When calcium ruthenium iridium phosphide (CaRuIrP$_2$) in P3$_2$21, trigonal is calculated with r²SCAN, the volume is 17.6 Å³/atom.